Calculated properties

| Crystal | System | Method | Remark | Result |
|---|---|---|---|---|
| polar o-ZrO2 with 6.25% of the cations replaced by Ti | (001) layer under equibiaxial strain of -1%, one Zr30Ti2O64 special quasi-random cell, domain-wall-free switching with interchange of spacer and polar sublayers | r²SCAN | not checked against measurements | polarization reversal barrier 39.3 meV per formula unit; relative energy of the reversed state (initial state = 0, dopants not redistributed) 0.0 meV per formula unit; P_s along c (ΔP/2) 54.3 μC/cm² |
| w-GaN | ε = +3% (biaxial), (0001) film, collective wurtzite-to-wurtzite inversion via the layered-hexagonal geometry | r²SCAN | not checked against measurements | polarization reversal barrier 444.0 meV per formula unit |
| wurtzite AlN with 33.3% Gd on the cation sublattice | (0001) film, -2% biaxial strain, Al32Gd16N48 SQS cell, homogeneous polarization switching via the h-BN-like structure | r2SCAN+rVV10 | not checked against measurements | polarization reversal barrier 473.5 meV per formula unit; relative energy of the reversed state (initial state = 0, dopants not redistributed) 5.1 meV per formula unit |
| Pca2₁ HfO2 with 18.8% Ga on cation sites, compensated by vacancies on 4.69% of O sites | zero stress, single Hf26Ga6O61 SQS, lowest-energy unconstrained switching path found, 32 f.u. reversed | HSE06 on r2SCAN+rVV10 geometries | not checked against measurements | polarization reversal barrier 87.1 meV per formula unit |
| wurtzite AlN with 16.7% La on the cation sublattice | stress-free, one Al40La8N48 SQS, homogeneous ferroelectric reversal along the path through the layered-hexagonal nonpolar reference | HSE06 on r2SCAN+rVV10 geometries | not checked against measurements | polarization reversal barrier 324.7 meV per formula unit |
| wurtzite GaN with 16.7% Sc on the cation sublattice | (0001) film, +1% biaxial strain, Ga40Sc8N48 SQS cell, homogeneous polarization switching via the h-BN-like structure | HSE06 on r2SCAN+rVV10 geometries | not checked against measurements | polarization reversal barrier 402.9 meV per formula unit |
| HfO2 in the polar orthorhombic Pca2_1 phase | (111) layer, +2% biaxial strain, lowest polarization-inversion path found with no constraint on the path, 32 formula units | HSE06 on r2SCAN+rVV10 geometries | not checked against measurements; the saddle is unconfirmed; may be too low | polarization reversal barrier 36.6 meV per formula unit |
| polar o-Hf0.5Zr0.5O2 with 6.25% of the cations replaced by Ge | (001) film, equibiaxial strain +1%, one SQS realization (Hf15Zr15Ge2O64), lowest unconstrained path found for polarization switching in 32 f.u. | r2SCAN+rVV10 | not checked against measurements; the path passes a structure below both polar states | polarization reversal barrier 10.3 meV per formula unit |
| polar o-ZrO2 with 6.25% of the cations replaced by Ge | (111) film, equibiaxial strain +1%, one SQS realization (Zr30Ge2O64), lowest unconstrained path found for polarization switching in 32 f.u. | LDA | not checked against measurements; the path passes a structure below both polar states | polarization reversal barrier 7.0 meV per formula unit |
| polar orthorhombic (Pca21) HfO2 with Mn on 9.38% of the cation sites and compensating vacancies on 4.69% of the O sites | stress-free, one quasi-random Hf29Mn3O61 cell, lowest unconstrained path found for polarization reversal in 32 formula units | r²SCAN | not checked against measurements; the polar phase is strongly distorted | polarization reversal barrier 51.2 meV per formula unit |
| polar o-ZrO2 with 6.25% of the cations replaced by Si | zero stress, single Zr30Si2O64 SQS, lowest-energy unconstrained switching path found, 32 f.u. reversed | PBEsol | not checked against measurements; the path passes a structure below both polar states | polarization reversal barrier 5.7 meV per formula unit |
| Pca2₁ ZrO2 with 18.8% Fe on cation sites, compensated by vacancies on 4.69% of O sites | zero external stress, single Zr26Fe6O61 SQS cell, concerted ferroelectric switching by O migration across the cation layers via Pbcm | PBEsol | not checked against measurements | polarization reversal barrier 115.5 meV per formula unit; relative energy of the reversed state (initial state = 0, dopants not redistributed) 19.9 meV per formula unit; P_s along c (ΔP/2) 74.7 μC/cm² |
| B/Lu co-substituted wurtzite AlN with cation-site fractions of 8.33% B and 8.33% Lu | stress-free, one Al40B4Lu4N48 SQS, homogeneous ferroelectric reversal along the path through the layered-hexagonal nonpolar reference | PBEsol | not checked against measurements | polarization reversal barrier 230.4 meV per formula unit; relative energy of the reversed state (initial state = 0, dopants not redistributed) -9.9 meV per formula unit; P_s along c (ΔP/2) 131.5 μC/cm² |
| Pca2₁ Hf0.5Zr0.5O2 with 6.25% Al on cation sites, compensated by vacancies on 1.56% of O sites | zero external stress, single Hf15Zr15Al2O63 SQS cell, concerted ferroelectric switching by O migration across the cation layers via Pbcm | HSE06 on r2SCAN+rVV10 geometries | not checked against measurements | polarization reversal barrier 170.8 meV per formula unit |
| Pca2₁ ZrO2 with 9.38% Pb on cation sites, compensated by vacancies on 4.69% of O sites | zero external stress, single Zr29Pb3O61 SQS cell, concerted ferroelectric switching by O migration across the cation layers via Pbcm | r²SCAN | not checked against measurements | polarization reversal barrier 114.9 meV per formula unit; relative energy of the reversed state (initial state = 0, dopants not redistributed) 1.1 meV per formula unit; P_s along c (ΔP/2) 63.6 μC/cm² |
| wurtzite AlN with 27.1% Sc on the cation sublattice | (0001) film, -1% biaxial strain, Al35Sc13N48 SQS cell, homogeneous polarization switching via the h-BN-like structure | LDA | not checked against measurements | polarization reversal barrier 301.5 meV per formula unit; relative energy of the reversed state (initial state = 0, dopants not redistributed) 2.7 meV per formula unit |
| Pca2₁ HfO2 with 6.25% Cd on cation sites, compensated by vacancies on 3.12% of O sites | unstressed, a single quasi-random Hf30Cd2O62 supercell, uniform P reversal in which polar and spacer layers trade places | LDA | not checked against measurements | polarization reversal barrier 70.9 meV per formula unit; relative energy of the reversed state (initial state = 0, dopants not redistributed) 42.8 meV per formula unit; P_s along c (ΔP/2) 51.5 μC/cm² |
| wurtzite GaN with 4.17% In on the cation sublattice | zero stress, single Ga46In2N48 SQS, lowest-energy unconstrained switching path found, 48 f.u. reversed | LDA | not checked against measurements | polarization reversal barrier 119.8 meV per formula unit |
| polar orthorhombic (Pca21) Hf0.5Zr0.5O2 with Fe on 18.8% of the cation sites and compensating vacancies on 4.69% of the O sites | stress-free, one quasi-random Hf13Zr13Fe6O61 cell, uniform polarization reversal through the tetragonal structure | HSE06 on r2SCAN+rVV10 geometries | not checked against measurements; an electronic state is unsure; the tetragonal structure is no minimum here, so the path may pass by others | polarization reversal barrier 33.4 meV per formula unit |
| charge-compensated W-doped polar orthorhombic HfO2 (Pca2_1) with W on 6.25% and vacancies on 3.12% of the cation sites | zero external stress, single Hf29W2O64 SQS cell, concerted ferroelectric switching by O migration across the cation layers via Pbcm | r2SCAN+rVV10 | not checked against measurements | polarization reversal barrier 155.9 meV per formula unit; relative energy of the reversed state (initial state = 0, dopants not redistributed) 2.9 meV per formula unit; P_s along c (ΔP/2) 68.4 μC/cm² |
| polar orthorhombic (Pca21) Hf0.5Zr0.5O2 with Y on 6.25% of the cation sites, Ge on 3.12% of the cation sites and compensating vacancies on 1.56% of the O sites | stress-free, one quasi-random Zr15Hf14Y2GeO63 cell, uniform polarization reversal through the tetragonal structure | r2SCAN+rVV10 | not checked against measurements | polarization reversal barrier 42.1 meV per formula unit; relative energy of the reversed state (initial state = 0, dopants not redistributed) 25.7 meV per formula unit; P_s along c (ΔP/2) 45.3 μC/cm² |
| HfO2 in the polar orthorhombic Pca2_1 structure with Gd replacing 6.25% and Sc replacing 6.25% of the cations, charge-balanced by vacancies on 3.12% of the O sites | zero stress, single Hf28Gd2Sc2O62 SQS, lowest-energy unconstrained switching path found, 32 f.u. reversed | r²SCAN | not checked against measurements | polarization reversal barrier 39.3 meV per formula unit |
| Pca2₁ Hf0.5Zr0.5O2 with 3.12% Mg on cation sites, compensated by vacancies on 1.56% of O sites | (001) layer under equibiaxial strain of -2%, one Zr16Hf15MgO63 special quasi-random cell, domain-wall-free polarization reversal through the tetragonal phase | HSE06 on r2SCAN+rVV10 geometries | not checked against measurements | polarization reversal barrier 47.5 meV per formula unit |
| polar orthorhombic (Pca21) HfO2 with La on 6.25% of the cation sites, Gd on 6.25% of the cation sites and compensating vacancies on 3.12% of the O sites | stress-free, one quasi-random Hf28La2Gd2O62 cell, lowest unconstrained path found for polarization reversal in 32 formula units | r²SCAN | not checked against measurements | polarization reversal barrier 15.9 meV per formula unit |